DFT (r2SCAN) gives CaBe2Ge2 (space group P4/nmm) a position of the reflectivity dip of 630 nm and a reflectance at the dip minimum of 39 %.
r2SCAN+rVV10 gives LaPtBi2 (space group P4/nmm) a position of the reflectivity dip of 480 nm and a reflectance at the dip minimum of 42 %.
DFT (r2SCAN) gives MgHfZn6 (space group Amm2) a position of the reflectivity dip of 720 nm and a reflectance at the dip minimum of 59 %.
DFT (r2SCAN) predicts that TiPd2Zn (space group Fm-3m) has a position of the reflectivity dip of 450 nm and a reflectance at the dip minimum of 40 %.